Calculated properties

Task: estimate the r²SCAN+U result for rhombohedral Cu2Fe3PdO8 (R-3m).
Answer: magnetic moment per atom 0.0 μB/atom